{"formula": "2H-niobium disulfide", "sg": "#194", "case": "F_S center, 1 out of 16", "xc": "rVV10", "substitution energy E_sub [eV]": -2.17}
{"formula": "Cr3Ga4", "sg": "C2/m", "case": "V substituting for Cr (next to 5 Cr and 7 Ga), 1 in 18", "xc": "PET-OMat-S (machine-learned potential)", "substitution energy E_sub [eV]": -0.48}
{"formula": "α-cristobalite germanium dioxide", "sg": "#92", "case": "Se_O center, 1 out of 16", "xc": "DFT-PBEsol", "substitution energy E_sub [eV]": 2.78}
{"formula": "hexagonal Sb2Te", "sg": "P-3m1", "case": "In substituting for Sb (site 2 of 3), 1 in 24", "xc": "MACE-MPA-0 (machine-learned potential)", "remark": "doubtful: it includes the strain energy of another functional's geometry", "substitution energy E_sub [eV]": -0.39}
{"formula": "Cu3AsS4", "sg": "Pmn21", "case": "Zn substituting for As, 1 in 4", "xc": "r2SCAN+rVV10", "substitution energy E_sub [eV]": -0.90}
{"formula": "W4Ag", "sg": "#87", "case": "Cd_Ag center, 1 out of 5", "xc": "r2SCAN+rVV10", "substitution energy E_sub [eV]": -0.34}
{"formula": "CaB2C2", "sg": "I4/mcm", "case": "Y substituting for Ca, 1 in 8", "xc": "PET-OMat-S (machine-learned potential)", "substitution energy E_sub [eV]": -0.90}
{"formula": "LaIr2SnGe", "sg": "Cmme", "case": "Co substituting for Ir (5-fold site), 1 in 12", "xc": "r2SCAN+rVV10", "substitution energy E_sub [eV]": 0.96}
{"formula": "K2Li3I5", "sg": "#12", "case": "Na_Li center (4-fold site), 1 out of 9", "xc": "PET-OMat-S+D3(BJ) (machine-learned potential)", "substitution energy E_sub [eV]": 0.17}
{"formula": "Sb3AsS6", "sg": "P21/m", "case": "Br substituting for S (site 3 of 6), 1 in 24", "xc": "MS-PBEl", "remark": "doubtful: it includes the strain energy of another functional's geometry", "substitution energy E_sub [eV]": -0.76}
{"formula": "lonsdaleite silicon", "case": "Mn_Si center, 1 out of 72", "xc": "DFT-HSE06", "remark": "doubtful: it includes the strain energy of another functional's geometry", "substitution energy E_sub [eV]": 2.43}
{"formula": "Ta4N5", "sg": "#87", "case": "B_N center (5-fold site), 1 out of 20", "xc": "r2SCAN+SOC", "remark": "doubtful: it includes the strain energy of another functional's geometry", "substitution energy E_sub [eV]": 2.11}